* Th2Ag (I4/mcm): SevenNet-l3i5 (machine-learned potential) E_form -0.1 eV atom⁻¹
* Na4SrSe2F2 (P4/mmm): PET-MAD-S 1.6+D3(BJ) (machine-learned potential) E_form -2.0 eV atom⁻¹